Simulation summary

Within DD-r2SCANH with spin-orbit coupling, Cd₂SeS (space group I4̄2d, no. 122) is found to have a calculated electronic band gap of 2.14 eV. Within r2SCAN0, LiMgGaF₆ (space group P4₂nm, no. 102) is found to have a calculated electronic band gap of 10.34 eV. ilmenite magnesium metastannate was studied in PBE0, where its calculated electronic band gap equals 5.32 eV. Experimentally, MgSnO3 (phase not stated) has an optical gap of 3.38 eV (film, direct allowed, spray-deposited from 1:1 Mg:Sn solution, annealed at 500 C, Tauc plot). Within r2SCAN+rVV10, Ag2BeSnTe4 (space group I-4) is found to have a calculated electronic band gap of 0.67 eV. NdBiTe (space group P4/nmm) was studied in hybrid DFT (HSE06) (remark: 4f levels left out), where its calculated electronic band gap equals 0.00 eV. BaCdO₂ (space group Pnma, no. 62) was studied in hybrid DFT (HSE06), where its calculated electronic band gap equals 2.28 eV. cubic HfO2 (space group Fm-3m) was studied in hybrid DFT (HSE06), where its calculated electronic band gap equals 5.43 eV. In the lab, HfO2 (phase not stated) shows a band gap of 5.5 eV (bulk). Cu₂InAlSeS₃ (space group P1, no. 1) was studied in DD-RSH-CAM with spin-orbit coupling, where its calculated electronic band gap equals 2.48 eV.